Simulation summary

Q: What does scalar-relativistic LDA give for an isolated pair of neutral Li and Co atoms (lowest electronic state found, relative to the separate atoms) (remark: not checked against measurements)?
A: The V(r = 0.3 Å) is 703.8 eV, the V(r = 0.35 Å) is 473.1 eV, the V(r = 0.4 Å) is 330.2 eV, the V(r = 0.45 Å) is 238.0 eV, the V(r = 0.5 Å) is 175.8 eV and the V(r = 0.6 Å) is 99.53 eV.

Q: What does scalar-relativistic LDA give for an isolated Ti⁰–Re⁰ atom pair (lowest-energy state found, with respect to the isolated atoms) (remark: not checked against measurements)?
A: The V(r = 0.7 Å) is 645.2 eV, the V(r = 0.8 Å) is 365.0 eV and the V(r = 0.9 Å) is 209.3 eV.

Q: What does scalar-relativistic ωB97M-V give for an isolated O⁰–Cu⁰ atom pair (lowest-energy state found, with respect to the isolated atoms) (remark: not checked against measurements)?
A: The V(r = 0.9 Å) is 45.14 eV, the V(r = 1 Å) is 25.52 eV, the V(r = 1.1 Å) is 13.43 eV, the V(r = 1.2 Å) is 6.023 eV, the V(r = 1.3 Å) is 1.622 eV and the V(r = 1.4 Å) is -0.844 eV.

Task: estimate the scalar-relativistic PBE0 result for an isolated H⁰–Ne⁰ atom pair (lowest-energy state found, with respect to the isolated atoms) (remark: not checked against measurements).
Answer: V(r = 1.2 Å) 1.913 eV, V(r = 1.3 Å) 1.423 eV, V(r = 1.4 Å) 1.052 eV, V(r = 1.5 Å) 0.774 eV, V(r = 1.6 Å) 0.567 eV and V(r = 1.8 Å) 0.299 eV